Simulation summary

| compound | symmetry | system | method | remark | result | measured |
|---|---|---|---|---|---|---|
| Al2Zr | Fd-3m | (331) surface plane | DFT (r2SCAN) | - | work function 3.83 eV | - |
| Al16Gd12La4O47 | Pm | - | hybrid DFT (HSE06) | - | theoretical SOC-corrected band gap 2.72 eV | - |
| Pt4Na3KAs4S8 | P1 | - | hybrid DFT (HSE06) | - | theoretical band gap Eg 2.48 eV | - |
| PuCaO4 | C2/m | - | hybrid DFT (HSE06) | - | formation energy from the elements -2.68 eV atom⁻¹ | - |
| Cu2Co2Te5Se | Pmmn | - | DFT (r2SCAN) | - | theoretical band gap Eg 0.00 eV | - |
| NbKTeO6 | P41 | - | DFT (r2SCAN) | - | net spin moment 0.00 Bohr magnetons per atom | - |
| Ni13Si3 | Im-3m | - | DFT (r2SCAN) | - | maximum local magnetic moment 0.93 Bohr magnetons; magnetization 0.30 T; modulus of the electron spin polarization P(EF) 69 % | - |
| Nb2ZrC3 | C2/m | compare: mixture | BEEF-vdW | - | formation energy calculated with the BEEF-vdW functional -0.647 eV atom⁻¹; standard deviation σ_BEEF of the formation energy E_f 0.194 eV atom⁻¹; ensemble uncertainty of the reaction energy for formation from the competing phases 21 meV per atom; ensemble probability of stability against decomposition into its competing phases 21 % | - |
| Li3Ti5Ir3Pt2Sn5 | I-4m2 | (103) surface | r2SCAN+rVV10 | may be polar | specific surface energy 1.96 J m⁻² | - |
| InRh2Hf2 | P4/mbm | - | DFT (r2SCAN) | - | shear modulus G 56 GPa; Young's modulus of elasticity 149 GPa | - |
| TlTaO4 | P2/c | - | DFT (r2SCAN) | - | mass density 9.69 g/cm³; energy relative to competing phases -27 meV per atom; cohesive energy of the solid 5.72 eV atom⁻¹ | - |
| InPb5Cs6Br18 | P-1 | (110) surface plane | r2SCAN+rVV10 | - | specific surface energy 0.24 J m⁻² | - |
| Sr3As2O8 | R-3m | - | hybrid DFT (HSE06) | - | theoretical minimum vertical gap between the valence and conduction bands 6.21 eV | - |
| In3Se2S | Pnnm | - | r2SCAN+rVV10 | - | hydrogenic donor ionization energy ED 12.5 meV; hydrogenic donor radius 32.2 angstrom; static dielectric constant for point-charge screening 17.6 | - |
| wurtzite AlSb | - | - | the study of doping limits (r2SCAN+rVV10, against HSE06's band edges) | - | Fermi-level limit for hole doping, measured upward from the top of the valence band -0.72 eV; upper limit of the Fermi level under n-type doping, measured down from the CBM -0.02 eV | - |
| CsRbBa3IrTa3O13 | Amm2 | - | r2SCAN+rVV10 | - | K0 115 GPa | - |
| Mg2Pt3O8 | R-3m | - | B3LYP | - | theoretical minimum vertical gap between the valence and conduction bands 3.84 eV; mass density 8.11 g/cm³ | - |
| SOD-ZnO | - | - | hybrid DFT (HSE06) | - | theoretical minimum vertical gap between the valence and conduction bands 2.68 eV; mass density 4.62 g/cm³; energy relative to competing phases 70 meV per atom | ZnO (wurtzite, P63mc): band gap 3.37 eV; ZnO (zincite, P63mc): density 5.67 g/cm³ |
| Ca3SbN | Cmcm | - | DFT (r2SCAN) | - | K0 52 GPa | - |
| AgAu2In3O6 | C2/m | (100) surface | r2SCAN+rVV10 | - | specific surface energy 0.97 J m⁻² | - |
| NbO5As | P4/n | - | r2SCAN+rVV10 | - | shear modulus G 58 GPa; Young's modulus of elasticity 135 GPa | - |
| GaCu4NiSr2Ba2 | P21/m | - | DFT (r2SCAN) | - | shear modulus G 12 GPa; Young's modulus of elasticity 30 GPa | - |
| Heusler AlAu2Sc | - | - | DFT (LDA) | - | V/N 16.8 Å³ per atom | - |
| LaZr2Si | P42/n | - | DFT (r2SCAN) | the magnetic order is undecided | net spin moment 0.08 Bohr magnetons per atom | - |